Simulation summary

Compound  Symmetry  Theory  Remark  Result
Tl$_2$(HF$_2$)F  No. 71  r2SCAN+rVV10  -  formation energy -1.8 eV/atom
NaYP4O12  P2_1/c, monoclinic  r2SCAN shifted to the HSE06 gap  -  onset of direct absorption at 1 per μm 8.23 eV; calculated onset above band gap 0.51 eV; onset of direct absorption at 10 per μm 8.54 eV; direct absorption at 589 nm 0.00 per μm; efficiency of an ideal solar cell 0.5 μm thick by direct absorption 0.0 %
Ge$_7$Si$_{25}$  No. 1  r²SCAN  -  gap slope with pressure -19.8 meV/GPa; calculated gap slope with log volume 1.81 eV; calculated least direct gap slope with log volume 1.65 eV; hydrostatic bulk modulus 91.6 GPa
LuNi2B2  C2/c  r²SCAN  -  absorption of a small sphere in water (400 to 700 nm) 19 μm²/μm³; absorption of a small sphere in water (700 to 1350 nm) 6.0 μm²/μm³
barium silver fluoride BaAgF$_4$  No. 140  r²SCAN  -  electron density of states mass 18 m_e; effective density of conduction states at 300 K 1.9e+21 per cm³; distance to the next conduction band of its spin 0.00 eV; hole mass 24 m_e; hole density of states mass 18 m_e; effective density of valence states at 300 K 2e+21 per cm³
SrTiPt intermetallic  No. 129  r²SCAN  -  electrons per atom (filled shells, Ti 3d) 3.0; band centre from the Fermi level (filled shells, Ti 3d) -1.99 eV; electrons per atom (filled shells, Pt 5d) 9.0; band centre from the Fermi level (filled shells, Pt 5d) -3.96 eV
HfZrTiZn  P4mm  r²SCAN  -  mean Bader charge (Hf) -0.12 e; mean Bader charge (Zr) 0.54 e; mean Bader charge (Ti) 0.72 e; mean Bader charge (Zn) -1.14 e
lanthanum copper magnesium telluride LaCuMgTe$_3$  No. 11  r2SCAN+rVV10  -  field gradient Vzz (La) -5.73 ×10²¹ V/m²; field gradient's asymmetry (La) 0.67; quadrupole coupling size (La) 28.6 MHz; highest NQR line (La) 5.83 MHz; field gradient Vzz (Cu) 1.18 ×10²¹ V/m²; field gradient's asymmetry (Cu) 0.07
La5Se6  C2/m  r2SCAN+rVV10  -  resistivity times mean free path along worst axis 28.7 ×10⁻¹⁶ Ω m²
Sr$_3$Cu$_4$Zn$_2$ intermetallic  No. 12  r²SCAN  -  colour CIELAB (L*) 86; colour CIELAB (a*) -2; colour CIELAB (b*) 10; colour CIELAB (C*) 10
copper gallium oxide CuGaO$_2$  No. 33  r2SCAN shifted to the HSE06 gap  -  refractive index at 589 nm (along a) 2.49; refractive index at 589 nm (along b) 2.24; refractive index at 589 nm (along c) 2.64
Hf7As4  C2/m  r²SCAN  -  states at Fermi level with spin-orbit coupling 0.46 per eV per atom
SnGeSe2  P21/m  r2SCAN+rVV10  -  bulk over shear modulus 1.50; longitudinal sound speed 3.12 km/s; transverse sound speed 1.85 km/s; mean sound speed 2.05 km/s; Debye temperature 207 K; minimum lattice thermal conductivity 0.44 W/(m K)
SrCa3Si4  Pmm2  r²SCAN  -  calculated band gap 0.0 eV
bismuth tin molybdenum oxide BiSnMoO$_6$  No. 102  r2SCAN+U  -  shear modulus 69.1 GPa; Young's modulus 183 GPa; Poisson ratio 0.32; density 7.26 g/cm³; hydrostatic bulk modulus 173 GPa; universal anisotropy index 1.7
Mg$_3$Ga$_2$ intermetallic  No. 127  r²SCAN  -  mean Bader charge (Mg) 1.45 e; mean Bader charge (Ga) -2.17 e
NbV$_2$Mn$_3$ intermetallic  No. 123  r²SCAN  -  mean interband ε2 from 800 to 2500 nm 44
TiPt$_2$Zn intermetallic  No. 59  r²SCAN  -  elastic constant (C44) 60.5 GPa; elastic constant (C55) 48.8 GPa; elastic constant (C66) 56.8 GPa
barium palladium indium antimonide Ba$_2$Pd$_4$In$_3$Sb  No. 115  r²SCAN  -  unscreened plasma energy of free electrons 3.79 eV; least unscreened plasma energy over polarisations 2.24 eV; lowest plasmon 10.27 eV; plasmonic quality −ε1/ε2 at 633 nm 1.1; sunlight absorbed by an opaque piece 36 %; daylight through a 10 nm film 43 %
CaCu intermetallic  No. 63  r²SCAN  -  volume 24 Å³/atom
Mn$_{14}$FeCo intermetallic  No. 123  r²SCAN  -  resistivity times mean free path along worst axis 16.8 ×10⁻¹⁶ Ω m²; spin polarisation of current -20 %
In$_3$IBr$_2$  No. 139  r2SCAN+rVV10  -  formation energy -0.6 eV/atom
Ca$_2$Ti$_2$O$_5$Br$_2$  No. 139  r2SCAN+rVV10  -  nearest neighbours (Ti–O) 1.79 Å; nearest neighbours (Ca–O) 2.34 Å; nearest neighbours (Ca–Br) 3.00 Å
Pb$_3$Sn$_2$GeTe$_6$  No. 12  r2SCAN+rVV10  -  nearest neighbours (Ge–Te) 3.03 Å; nearest neighbours (Sn–Te) 3.13 Å; nearest neighbours (Pb–Te) 3.21 Å
lanthanum yttrium platinum germanide La$_2$YPt$_4$Ge$_3$  No. 115  r²SCAN  -  mean Bader basin volume (La) 21.7 Å³; mean Bader basin volume (Y) 15.0 Å³; mean Bader basin volume (Pt) 24.5 Å³; mean Bader basin volume (Ge) 17.6 Å³
Mg$_8$PdAu$_2$ intermetallic  No. 12  r²SCAN  -  shear modulus 27.3 GPa; Young's modulus 71.4 GPa; Poisson ratio 0.31; density 5.44 g/cm³; hydrostatic bulk modulus 60.6 GPa; universal anisotropy index 0.69
Ca$_6$ZnIn intermetallic  No. 139  r²SCAN  -  colour CIELAB (L*) 86; colour CIELAB (a*) 0.00; colour CIELAB (b*) 22; colour CIELAB (C*) 22
KTlTeCl6  P-31c  r2SCAN+rVV10  -  energy above hull 60 meV/atom; cohesive energy 2.73 eV/atom; density 3.30 g/cm³; formation energy with spin-orbit coupling -1.191 eV/atom
ScAu2In  P4/mmm  r²SCAN  -  formation energy -0.6 eV/atom
cesium rubidium gold phosphide CsRb$_3$Au$_2$P$_2$  No. 6  r2SCAN+rVV10  -  mean Bader basin volume (Cs) 35.7 Å³; mean Bader basin volume (Rb) 28.3 Å³; mean Bader basin volume (Au) 30.9 Å³; mean Bader basin volume (P) 33.4 Å³
Cu3NiTi8S16  R3m  r²SCAN  -  nearest neighbours (Ni–S) 2.18 Å; nearest neighbours (Cu–S) 2.24 Å; nearest neighbours (Ti–S) 2.42 Å
Hf$_3$Cu intermetallic  No. 123  r²SCAN  metallic, and in good metals electrons carry most of the heat  electronic thermal conductivity by Wiedemann Franz at 300 K 14 W/(m K); bulk over shear modulus 2.21; longitudinal sound speed 3.87 km/s; transverse sound speed 2.06 km/s; mean sound speed 2.30 km/s; Debye temperature 254 K; minimum lattice thermal conductivity 0.61 W/(m K)